ZrSiCSn (space group Pmm2) by DFT (PBE) => crystal density 5.542 g/cm³, mean distance to the closest neighbouring atom 2.191 angstrom, unit-cell edge length a 3.070 angstrom, b-axis length 3.262 angstrom, c-axis lattice parameter 7.483 angstrom, mean distance d$_{avg}$ of the 2 nearest atoms from the Zr site 2.837 angstrom
Cd2SeTe (space group Pmc21) by DFT (PBEsol) => crystal density 5.751 g/cm³, mean distance to the closest neighbouring atom 2.685 angstrom, unit-cell edge length a 4.454 angstrom, b-axis length 7.685 angstrom, c-axis lattice parameter 7.279 angstrom, mean distance d$_{avg}$ of the 6 nearest atoms from the Cd site 3.246 angstrom